Simulation summary

Compound  Symmetry  Case  Theory  Remark  Result
GeSi2Sr3Zn3  R32, no. 155  -  r2SCAN+D3(BJ)  -  average DOS within approximately ±0.4 eV of the Fermi level 0.304 states/eV per atom
akimotoite (magnesium metasilicate)  R-3, no. 148  substitutional copper on the silicon site, 1 out of 8  optB88-vdW  doubtful: it includes the strain energy of another functional's geometry  substitution energy 7.87 eV
Cs2TiSb2  Ibam  neutral Cs interstitial, 30-atom cell  DFT-PBEsol  -  net spin magnetisation per cell 1 μ_B; max. atomic spin moment ms 0.411 μ_B
Cu2Ni5  C2/m, no. 12  -  DFT (r2SCAN)  -  mean separation ⟨d⟩ between nickel and its 12 closest neighbors 2.476 angstrom
Ni3Si4  C2/m  (001) surface, 13.5 Å film  MS-PBEl  -  calculated band gap 0.00 eV
SrZn2(10-10) slab  P6_3/mmc, no. 194  15.0 Å thick layer  HSE12s  -  calculated band gap 0.00 eV
Mn2CuCoSe4  P-42m  -  MACE-MPA-0 (machine-learned potential)  -  E_f -0.32 eV per atom
N4Y3Zr2  P-3m1, no. 164  neutral vacancy on the zirconium sublattice, 36-atom supercell, elemental reference states  DFT (r2SCAN)  -  E_f 4.72 eV
Pd6SiSn2  P-62m, no. 189  -  DFT-PBEsol  without LO-TO splitting  highest phonon wavenumber at q = 0 (without LO–TO splitting) 364 cm^-1
C2MoTi  R-3m, no. 166  -  DFT (r2SCAN)  -  average DOS within approximately ±0.2 eV of the Fermi level 0.315 states/eV per atom; mean magnitude of the group velocity on the Fermi surface 5.448 10⁵ m/s
CdK2Sn  Cmcm, no. 63  neutral vacancy on the tin sublattice, 32-atom supercell, elemental reference states  DFT-PBEsol  doubtful  E_f 1.41 eV
Ag3NaSe4Zr  P-43m, no. 215  -  r2SCAN+rVV10  -  me* 0.29 m_e
AsBiHf4P2  P-6m2, no. 187  -  DFT (r2SCAN)  -  V/N 20.0 A^3/atom
La3Zn2  I4/mmm  -  r2SCAN+rVV10  -  average DOS within approximately ±0.2 eV of the Fermi level 0.954 states/eV per atom
NaAlH4  I41/a  neutral Al-on-Na antisite, 60-atom cell, from the pure elements  DFT (LDA)  doubtful: it includes the strain energy of another functional's geometry  E_f 2.60 eV
In2Sc9Zr  P4/mmm, no. 123  substitutional hafnium on the scandium site (site 1 of 4), 1 out of 18  PBEsol+SOC  -  average DOS within approximately ±0.4 eV of the Fermi level 1.348 states/eV per atom
MnMoO6Te  -  substitutional chlorine on the oxygen site (3-fold site) in a sheet, 1 out of 24  hybrid DFT (HSE06)  not the ground state; doubtful  E_vac − E_CBM 4.58 eV
Al5NiRh6(010) slab  Cmmm, no. 65  12.6 Å thick layer  PBEsol+DMFT  -  largest persistent d-electron local moment in the paramagnet 0.576 μ_B; largest instantaneous d-shell moment m_inst 1.137 μ_B; quasiparticle mass enhancement 1/Z 1.553
AuNiPd2(10-10) slab  R-3m, no. 166  6.4 Å thick layer  DFT (LDA)  -  vacuum work function 5.36 eV
TaTe8V3  R-3m, no. 166  two-dimensional crystal, 1L  rev-vdW-DF2  -  E_f -0.21 eV per atom
CSi6  R3m, no. 160  neutral vacancy on the silicon sublattice (site 11 of 12), 42-atom cell, Si-rich growth conditions  MACE-MPA-0 (machine-learned potential)  -  E_f 1.66 eV
BiSc6Se3(100) slab  P2_1/m, no. 11  10.0 Å thick layer  rMS-RPBEl  -  average DOS within approximately ±0.2 eV of the Fermi level 0.748 states/eV per atom
Cd3Hg2Se5  Imm2  -  hybrid DFT (HSE06)  -  a 4.360 angstrom; lattice constant b 21.78 angstrom; lattice parameter c 6.162 angstrom; density ρ 6.434 g/cm^3; average nearest-neighbour interatomic distance 2.665 angstrom; mean separation ⟨d⟩ between selenium and its 4 closest neighbors 2.668 angstrom
thiodithiazyl dichloride  P2_1, no. 4  two-dimensional crystal, 1L  HSE06+D3  -  calculated band gap 2.57 eV